Computed values

Formula & Symmetry & System & Method & Remark & Result & experiment \\
\hline
monoclinic PtS$_{3}$SeZr & Cm & - & hybrid DFT (HSE06) & - & calculated E$_{gap}$ 1.07 eV & - \\
K2MgGeSeS3 & Cm & - & r2SCAN+rVV10 & - & volume 24.2 A^3/atom & - \\
monoclinic Br$_{3}$HgLi & C2/m & +1% biaxial strain in the (001) plane & HSE06+D3(BJ) & - & calculated minimum direct band gap 3.016 eV; strain energy 0.500 meV atom⁻¹; average in-plane stress (tensile positive) 0.282 GPa & - \\
orthorhombic GePdSiZr & Pmn2$_{1}$ & - & DFT (r2SCAN) & - & volume 16.5 A^3/atom & - \\
trigonal BaF$_{6}$V$_{2}$ & P$\bar{3}$1m & - & r2SCAN+D3(BJ)-ATM & not the ground state & volume 16.1 A^3/atom & - \\
tetragonal AgAl$_{5}$Ti & P4/mmm & - & DFT (PBEsol) & - & volume 16.8 A^3/atom & - \\
monoclinic Ba$_{2}$Li$_{2}$SSe$_{4}$Zr & Cm & - & optB88-vdW & doubtful: it includes the strain energy of another functional's geometry & formation energy -1.76 eV per atom & - \\
In3Al3NP5 & P3m1 & - & hybrid DFT (HSE06) & - & volume 21.2 A^3/atom & - \\
rhombohedral HILu & R$\bar{3}$m & - & rVV10 & - & formation energy -1.09 eV per atom & - \\
cubic Fe$_{4}$HfPd & F$\bar{4}$3m & - & r2SCAN+rVV10 & - & density of states within about 0.2 eV of the Fermi energy 0.735 states/eV per atom; spin polarization ratio near the Fermi energy -67.48 %; largest on-site spin moment 2.620 μ_B & - \\
monoclinic ordered Ba$_{0.5}$Sr$_{1.5}$TeBr$_{2}$ & Pm & - & rVV10 & - & formation energy -2.15 eV per atom & - \\
orthorhombic Al$_{2}$NbRh$_{4}$Ti & Pmm2 & on the lattice of TiNbCo4Al2 & DFT (LDA) & - & calculated E$_{gap}$ 0.00 eV & - \\
tetragonal Cu$_{6}$MoNb & P4/mmm & - & MACE-MPA-0 (machine-learned potential) & - & lowest zone-center optical phonon frequency (negative if imaginary) -55.03 cm-1 & - \\
cubic Cs$_{2}$IrKO$_{6}$ & Fm$\bar{3}$m & - & MACE-MPA-0+D3(BJ) (machine-learned potential) & - & longitudinal sound velocity v$_{l}$ (polycrystalline) 3.662 km/s; transverse sound velocity v$_{t}$ of the polycrystalline aggregate 1.883 km/s; Debye temperature (elastic) 237.0 K & - \\
MoB4 & P63/mmc & - & PET-OMAD-S (machine-learned potential) & - & volume 8.1 A^3/atom & - \\
trigonal Mo$_{3}$Nb$_{4}$W$_{2}$ & P$\bar{3}$m1 & - & DFT (PBEsol) & - & electrical resistivity at 300 K 4.5 μΩ-cm & - \\
tetragonal Ga$_{2}$LaTi$_{2}$ & I4/mmm & - & HSEsol & - & calculated E$_{gap}$ 0.00 eV & - \\
orthorhombic ordered InAs$_{0.4}$Sb$_{0.6}$ & Imm2 & - & B3PW91 & - & calculated minimum direct band gap 0.202 eV & InAs0.4Sb0.6 (alloy, F-43m): optical gap = 0.1 eV (298 K, approximate composition of gap minimum; may be raised by Moss-Burstein shift, optical absorption) \\
Sr4Au4As3P & Imm2 & -1% biaxial strain in the (001) plane & PBE0 & - & calculated E$_{gap}$ 1.27 eV & - \\
normal spinel copper(II) gallate & - & - & r2SCAN+D3(BJ)-ATM & doubtful: the cell's symmetry or starting geometry may have kept it from a lower structure & volume 10.2 A^3/atom & - \\
orthorhombic ordered Mo$_{0.5}$W$_{0.5}$Al$_{2}$ & Cmmm & - & DFT (r2SCAN) & without LO-TO splitting & ω$_{max}$(Γ) 341 cm-1 & - \\
tetragonal Cd$_{2}$Se$_{2}$TeZn & I$\bar{4}$m2 & - & DFT (PBEsol) & without LO-TO splitting & ω$_{max}$(Γ) 191 cm-1 & - \\
monoclinic F$_{6}$SrTe & C2/m & - & DFT (r2SCAN) & - & formation energy -2.88 eV per atom & - \\
B3 magnesium selenide & - & +1.5% biaxial strain in the (001) plane & PET-OMat-S (machine-learned potential) & - & volume 27.2 A^3/atom & - \\